Simulation summary

formula & system & theory & remark & result \\
\hline
clean W(110) & pentakis(dimethylamido)tantalum adsorbed on a full inhibitor layer of aniline (bound by aniline → C6H6N* + ½ H2; 2.7 per nm²), less one molecule per cell,, A = 1.48 nm², P = 10 Pa & transition-state theory on optB88-vdW//r2SCAN+rVV10 & not checked against measurements; with estimated vibrations & log10 of the equilibrium fractional coverage by the intact molecule, ignoring reactions (250 °C) -4.7 \\
α-cristobalite SiO$_{2}$(101) slab with 4.9 Si-H terminations per nm² of surface & reaction Mo(CO)6 → Mo(CO)5* + CO, A = 1.63 nm², P = 10 Pa & transition-state theory on ωB97M-V//r2SCAN+rVV10 & r2SCAN+rVV10 missed its lab check on sticking probabilities; a lower path may exist; the saddle may be that of another motion & log10 of the net rate per site in s⁻¹, ignoring competing reactions (150 °C) -11.9; log10 of the net rate per site in s⁻¹, ignoring competing reactions (250 °C) -9.5; log10 of the net rate per site in s⁻¹, ignoring competing reactions (350 °C) -7.8; log10 of the net rate per site in s⁻¹, ignoring competing reactions (450 °C) -6.6 \\
TiN(111), with a full layer of O in the places of the next N, and H on one O in three, carrying the product of O-H* + CoCp(CO)2 → O-Co(CO)2* + CpH & reaction Co(CO)2* + H2 → Co(CO)(H2)* + CO, A = 0.93 nm², P = 10 Pa & transition-state theory on optB88-vdW//r2SCAN+rVV10 & not checked against measurements; the precursor's own reaction is doubtful & log10 of the reverse rate constant in s⁻¹ (250 °C) 11.6; Arrhenius activation energy of desorption of the gaseous product (250 °C) 0.26 eV; log10 of the rate constant of desorption of the gaseous product in s⁻¹ (250 °C) 11.9; log10 of the reaction probability per collision (250 °C) -11.6 \\
amorphous HfO$_{2}$ with 6.7 OH/nm² & tetrakis(dimethylamido)hafnium adsorbed on a full inhibitor layer of dichlorodimethylsilane (bound by SiMe2Cl2 + H* → SiC2H6Cl* + HCl; 3.3 per nm²), cell footprint 1.19 nm² & transition-state theory on ωB97M-V//r2SCAN+rVV10 & not checked against measurements; one patch of a glass that a learned potential made; with estimated vibrations & Arrhenius activation energy of molecular desorption (250 °C) 0.81 eV; log10 of the rate constant of molecular desorption in s⁻¹ (150 °C) 9.4; log10 of the rate constant of molecular desorption in s⁻¹ (250 °C) 11.3; log10 of the rate constant of molecular desorption in s⁻¹ (350 °C) 12.5 \\
clean Ru(0001) & reaction Ru(tmm)(CO)3 → Ru(tmm)(CO)2* + CO* (Ru(tmm)(CO)3 = tricarbonyl(trimethylenemethane)ruthenium) at a full inhibitor layer of dichlorodimethylsilane (bound by SiMe2Cl2 → SiC2H5Cl2* + ½ H2; 2.5 per nm²), less one molecule per cell,, cell footprint 1.57 nm² & r2SCAN+rVV10 & not checked against measurements; the inhibitors move aside, over an unknown barrier & transition-state energy (relative to the separated reactants) -3.99 eV; shift of the transition-state energy by the inhibitor (inhibited less uninhibited surface, each at its best site) -0.05 eV; reaction energy (from the separated reactants to the adsorbed products) -4.12 eV \\
bare Cu(111) & reaction Ru(dmpd)2 → Ru(dmpd)* + dmpd* (Ru(dmpd)2 = bis(2,4-dimethylpentadienyl)ruthenium), 1.48 nm² cell, gas at 10 Pa & transition-state theory on r2SCAN+rVV10 & this method missed its lab check on sticking probabilities; from a constrained structure, not a true saddle; with estimated vibrations & log10 of the prefactor of the reaction from the adsorbed state in s⁻¹ (250 °C) 12.6; log10 of the rate constant of the reaction from the adsorbed state in s⁻¹ (250 °C) -0.6 \\